Simulation summary

- CsCl-type CoTi: DFT-PBE (remark: doubtful) net magnetization 0.4 Bohr magnetons per atom